Computed values

HSE06 + one-dimensional multiphonon theory predicts that the ($\mathrm{H_{i}}$–$\mathrm{Vac_{Si}}$) defect complex in zinc blende Si$_{0.5}$Ge$_{0.5}$ (ordered compound, not a random alloy, M$_{tot}$(q = 0) = 1 μB, M$_{tot}$(q = -1) = 2 μB) (remark: the spin is unsure; other routes probably dominate; such values missed their lab check badly, and real capture can be far faster) has an electron-capture cross section of the 0 charge state at 300 K, direct multiphonon process of 7.5e-22 cm², an electron-capture cross section of the 0 charge state at 450 K, direct multiphonon process of 7.1e-20 cm², an electron capture coefficient C$_{n}$ at 300 K by direct multiphonon capture, initial charge state 0 of 1.5e-14 cm³/s and an E$_{a}$ of the electron capture cross section around 300 K, defect initially in charge state 0 of 0.33 eV.

rev-vdW-DF2 predicts that the band of the antisymmetric N-C stretch of CH3 bonded to N (mixed with the rock of CH3 bonded to N; 3 modes per cell) at the reacting site after the step O-H* + Hf(NMe2)4 → O-Hf(NMe2)3* + HNMe2 on 4H-SiC(0001), with one OH on each top Si atom (1.0 nm² cell) (remark: an idealized termination; the product may have lower forms) has an intensity-weighted average harmonic wavenumber of 1137 cm⁻¹.

r²SCAN on r²SCAN+rVV10 geometries predicts that a Si atom (bonded to 2 F, and to O of the surface) of intact adsorbed SiF2 on Si(100)-(2×1) with every dimer capped by one OH and one H, the OH groups aligned on one side of the row (adsorbate coverage of 0.85 per nm²) (remark: the surface is metastable, as it has a lower form; at best metastable, as a reacted form is lower) has a ground-state Bader charge of Si of 1.74 e, a net Bader charge of the core-ionized silicon atom, core-hole charge included of 2.14 e and an adsorbate Bader electron gain in the core-hole state (overstates charge transfer) of 0.33.

optB88-vdW//rev-vdW-DF2 predicts that the reaction SiH3CH3* → CH3* + SiH3* on Si-terminated CoSi2(111) precovered with 6.3 CH2CHCH2 per nm² (1.12 nm² cell) (remark: not checked against measurements; the surface itself rearranges; the layer rearranges into a higher form than its reference, and a lower one may exist; the search may have missed a lower arrangement of the layer) has a reaction energy with each species adsorbed separately of 0.77 eV.

PBEsol ΔSCF on r²SCAN geometries gives C on S's site next to Cl on S's site in 2H-MoS2 in P63/mmc (2H polytype, at the measured lattice, charge -1, atom: Mo with 1 C at 1.99 Å, 4 S at 2.40 to 2.42 Å and 1 Cl at 2.56 Å, 2.0 Å from the defect) (remark: such values missed their lab check, which had only other elements) a Mo 3d BE shift vs. pristine crystal of -0.48 eV.

RPBE predicts that a Ge dangling bond back-bonded to three Ge atoms near the Al$_{2}$O$_{3}$/Ge(001) interface (0.7 Å into the Ge from interface 1, the upper (001) face of Ge against Al2O3, total charge 0, reaction: Ge-H + H′2 → Ge-H′ + HH′) (remark: one path at one site in one model; an end point may not be fully relaxed; more than one step, with one saddle converged; HSE06 and r2SCAN have different tops; not checked against measurements) has an energy of the transition state with respect to a lone neutral passivated site and a free H$_{2}$ molecule of 1.26 eV.

r2SCAN predicts that tetragonal ZrO$_{2}$ in P4$_{2}$/nmc (tetragonal structure, uniaxial tension along [100], other stresses relaxed) has a transverse strain along [010] at 1% tensile strain of -0.6 %.

ωB97M-V/SMD//B3LYP-D4 predicts that the intermediate in the aqueous oxidation of the Ge-Ge bond of GeH2(OH)-GeH3 (a cluster model of germanium) by ClO⁻ (3 further explicit waters, etchant at 1 mol/L, multistep oxidation; at this point: adduct) has a WBI of the Ge–Ge bond to the leaving group of 0.94, a central Ge atomic charge (IAO) of 0.68 e and an IAO-derived partial atomic charge on the Ge being displaced of 0.22 e.

LDA predicts that perovskite BaZrO$_{3}$ with 1 Zr replaced by Sc and 1 O by F in a supercell of 8 formula units (lowest-energy ordering sampled, stress-free Pm structure, pseudocubic axes labeled so that a ≤ b ≤ c) (remark: not checked against measurements) has a unit-cell dimension a of 4.127 Å, a b lattice parameter of 4.142 Å, a c lattice parameter of 4.154 Å, a V$_{f}$.u. of 71.01 Å³ and a mean metal–anion–metal bridging angle between octahedra of 170.7 °.

r²SCAN on r²SCAN+rVV10 geometries gives a surface Ti atom (bonded to 5 N, and to C of the adsorbate; 0.2 Å above the adsorbate-free surface's top heavy atom) beside the adsorbed product of the step InMe3 → InMe2* + Me* on clean TiN(100) (adsorbate coverage of 0.86 per nm²) (remark: the product may have lower forms) a ground-state Bader charge of Ti of 1.94 e and a net Bader charge of the core-ionized titanium atom, core-hole charge included of 1.56 e.

r²SCAN molecular dynamics predicts that the recoil ejection of HfF4 from the surface of amorphous HfO$_{2}$ surface with 6.7 nm⁻² OH, modified by OH→F replacement at 6.7 nm⁻² (HfF$_{4}$ (bridging ligands included) given a 11.78 eV kick normal to and out of the surface, 2 Hf-O and 3 F-Hf bonds to the surface, Hf lying 1.90 Å below the top atom, 1.19 nm² lateral cell, 0 K, one MD run) (remark: may be off, as the trajectory didn't conserve energy well; a learned potential made the glass) has an outward normal displacement Δz of HfF$_{4}$ at 20.04 fs of 0.57 Å, an outward normal displacement Δz of HfF$_{4}$ at 41.04 fs of 1.06 Å, an outward normal displacement Δz of HfF$_{4}$ at 65.04 fs of 1.52 Å, an outward normal displacement Δz of HfF$_{4}$ at 100.96 fs of 2.02 Å, an outward normal displacement Δz of HfF$_{4}$ at 150.64 fs of 2.51 Å and an outward normal displacement Δz of HfF$_{4}$ at 220.03 fs of 3.00 Å.

HSE06 predicts that H interstitial near the GeO$_{2}$–Ge(001) interface (0.1 Å into the Ge from interface 2, bonded to 1 O at charge +1, bonded to 1 O at charge -1, Fermi level at the VBM of Ge, against H2 molecules) (remark: one site in one model; not checked against measurements) has an E^f (q = +1) of -0.07 eV.

r2SCAN gives tetragonal Al$_{3}$Ti in I4/mmm (D0₂₂-type, [010] shear on (001), only the resolved shear stress nonzero) a ΔV/V$_{0}$ at shear strain γ = 1.4% of 0.0 %, a ΔV/V$_{0}$ at shear strain γ = 3.5% of 0.1 %, a ΔV/V$_{0}$ at shear strain γ = 7% of 0.5 %, a ΔV/V$_{0}$ at shear strain γ = 10.5% of 1.1 %, a ΔV/V$_{0}$ at shear strain γ = 14% of 1.8 % and a ΔV/V$_{0}$ at shear strain γ = 17.5% of 2.8 %.

r2SCAN gives C on O's site next to Mo on In's site in bixbyite In2O3 in Ia-3 (charge +1, on the In site with 6 O at 2.13 to 2.23 Å) a net atomic charge from Bader analysis for one O atom 2.2 Å from the center of the defect of -1.22 e, a net atomic charge from Bader analysis for one O atom 2.3 Å from the center of the defect of -1.21 e, an O QTAIM charge (single atom, 2.4 Å from the defect centre, lower-valued of 2 site types there) of -1.28 e, a Bader charge of one O atom 2.4 Å from the defect center (higher value of the 2 types at that distance) of -1.22 e, a net atomic charge from Bader analysis for one In atom 2.7 Å from the center of the defect of 1.88 e and a mean Bader charge on 2 In atoms at 3.0 Å from the defect centre of 1.86 e.

r2SCAN gives a freestanding (100) thin film (t = 0.84 nm) of orthorhombic PdSi in Pnma (12 atomic layers, Si termination top and bottom, bulk-truncated d$_{12}$(Si–Pd) = 0.97 Å) (remark: this method missed its lab check on elements' work functions) a work function of 4.88 eV.

r²SCAN+rVV10 predicts that a wurtzite-phase Al$_{0.67}$Sc$_{0.33}$N(0001) layer between two tungsten (110) contacts held at the same potential (8 cation planes thick, ordered alloy with zigzag chains of the rarer cation, bcc W strained to fit the film, abrupt single-domain model, with 1 N added for each outermost cation at its top interface, polarized away from the top interface) (remark: not checked against measurements; an electrode reconstructed; includes any change in the interface's reconstruction) has an energy change on adding nitrogen to the stoichiometric interface from N$_{2}$ at 0 K, no correction applied of -0.59 eV per N added.

PW6B95-D3(BJ)//ωB97X-D3(BJ) predicts that the gas-phase protolysis SiBr4 + (CH3)3CNH2 → SiBr3NHC(CH3)3 + HBr has a reaction enthalpy ΔH$_{r}$ (298 K) of 4.2 kJ mol⁻¹.

HISS predicts that substitutional hafnium (Hf_In) near the interface in an amorphous HfO$_{2}$-on-In$_{3}$GaZn$_{2}$O$_{8}$ stack, both layers amorphous (a-In$_{3}$GaZn$_{2}$O$_{8}$ side, 2.4 Å from interface 1, site with 6 O nearest neighbors) (remark: one site in one model; shallow levels aren't counted) has a lowest-formation-energy charge state across the whole amorphous In$_{3}$GaZn$_{2}$O$_{8}$ band gap of 1 e.

transition-state theory on HSE06-D3(BJ)//r²SCAN+rVV10 with a ωB97M-V cluster correction gives the etch step (*N)2SiCl2 + HF(g) → (*N)SiCl2F + *NH (HF breaking the Si-N back bond; once the site has reacted with 1 HCl; the site also has a dative bond to *NH2) on (0001)-oriented β-Si$_{3}$N$_{4}$ capped with Cl and NH at respective areal densities of 6.0 and 6.0 per nm² (cell area 1.50 nm²) (remark: r2SCAN+rVV10 missed its lab check on barriers; a barrierless path may exist; includes the relief of any strain from the step before) a log10(r/s⁻¹) for barrier crossing per vacant site from the gas at 1 Torr and 25 °C of -8.4, a log10(r/s⁻¹) for barrier crossing per vacant site from the gas at 1 Torr and 250 °C of -3.9 and a log10(r/s⁻¹) for barrier crossing per vacant site from the gas at 1 Torr and 600 °C of -1.4.

optB88-vdW//rev-vdW-DF2 gives the reaction Al(CH3)2I* → Al(CH3)I* + CH3* on Al/Cu-terminated η2-CuAl(001) (axes b < c < a) (remark: this method puts whole depositions too far uphill) a reaction energy with each species adsorbed separately of -0.13 eV.

r²SCAN+rVV10 predicts that Mn at the coincidence interface of Ru(0001) with two sheets of graphene (most stable site, one solute atom per 0.82 nm², matched at 13:16 surface cells, rotated by 13.9°, graphene strained by -1% and -1%) (remark: an idealized interface, with no sites tried inside the graphene) has a distance between the manganese solute and its closest ruthenium neighbor of 2.64 Å, a distance between the manganese solute and its closest carbon neighbor of 2.85 Å, a net atomic charge of the Mn solute (Bader) of 0.76 e, a Hirshfeld spin moment of the Mn solute of 3.71 Bohr magnetons and a volume of the Voronoi polyhedron around the Mn solute of 14.7 Å³.

HSE06 gives interstitially incorporated Fe close to where the SiO$_{2}$ film meets the Si(001) substrate in model 2 (depth 1.5 Å in Si (interface 1), bonded to 4 O in charge state +2 and to 6 Si in charge state -2) (remark: one site in one model; one charge is only metastable; includes a wider rearrangement of the stack; the defect moves or rebonds away from this site; includes rebonding) an optical (vertical) transition level ε$_{opt}$(-1→0) above the valence band edge of Si of 0.99 eV, a reorganisation energy released in charge state 0 after vertical charge transition from -1 of 0.77 eV and an offset ΔQ of the potential energy minima in the configuration coordinate diagram, 0/-1 of 16.0 amu^½ Å.

PBEsol gives randomly distributed substitutional Mg on Ir sites in cubic Ir in Fm-3m (concentration of 5.8 per 100 host sites) a DOS at E$_{F}$ of 0.88 states/(eV atom).

BEEF-vdW on rev-vdW-DF2 geometries gives an ordered monolayer of the thiol C11H24OS (R-SH → RS* + H*, R = 11-hydroxyundecyl, H* on a surface anion) on bare wurtzite ZnO(10-10) (3.98 molecules per nm², 2 per cell) (remark: not checked against measurements) a monolayer formation energy per molecule from the uncoated substrate and the vapor (negative values favorable) of -2.34 eV.